Calculated properties

Formula & Space group & Theory & Remark & Energy relative to the composition-weighted average of AlN and GaN in their P63mc forms [meV per atom] \\
\hline
Ga7AlN8 & P3m1 & LDA & doubtful: it includes the strain energy of another functional's geometry & 1.997 \\
GaAl3N4 & P63mc & PET-OMat-S (machine-learned potential) & - & 1.969 \\